DFT results

Ag₂B (#71)
functional: PET-MAD-S 1.6 (machine-learned potential)
GH: 21.89 GPa
modulus of elasticity (Hill average): 61.25 GPa
highest Gamma-point phonon wavenumber of the calculated cell: 300.1 1/cm
Poisson's ratio from the Hill-averaged bulk and shear moduli: 0.399
polycrystalline P-wave velocity: 3.902 km/s
S-wave velocity of the polycrystalline material: 1.601 km/s

Mo₂IrZn (#123)
functional: SevenNet-0 (machine-learned potential)
GH: 46.75 GPa
modulus of elasticity (Hill average): 132.1 GPa
elastic stiffness coefficient c11: 303.3 GPa
elastic stiffness coefficient c12: 288.3 GPa
elastic stiffness coefficient c13: 185.5 GPa
elastic stiffness coefficient c33: 355.6 GPa

In4As3Bi (Amm2)
functional: PBEsol
GH: 21.36 GPa
modulus of elasticity (Hill average): 55.90 GPa
Poisson's ratio from the Hill-averaged bulk and shear moduli: 0.309
polycrystalline P-wave velocity: 3.561 km/s
S-wave velocity of the polycrystalline material: 1.874 km/s
elastic Debye temperature θD: 199.7 K

In3GaAl2Sb6 (Pmm2)
functional: PET-OMAD-S (machine-learned potential)
GH: 23.48 GPa
modulus of elasticity (Hill average): 59.98 GPa
Poisson's ratio from the Hill-averaged bulk and shear moduli: 0.277
empirical Vickers hardness estimate: 3.546 GPa
polycrystalline P-wave velocity: 3.812 km/s
S-wave velocity of the polycrystalline material: 2.117 km/s